Calculated properties

DFT-PBEsol run on LiMnF3 (R-3, #148), -1.5% isotropic strain within the (11-20) plane finished: theoretical direct band gap = 2.666 eV
HSE06@PBE run on tin(IV) selenide (SnSe2), 2D sheet finished: theoretical direct band gap = 1.753 eV
DFT-PBE run on Cs2S3 (Cmc21) finished: theoretical direct band gap = 1.440 eV
GW (G0W0@PBEsol) run on NaYAsBr (R3m), -1% biaxial strain in the (0001) plane finished: theoretical direct band gap = 2.954 eV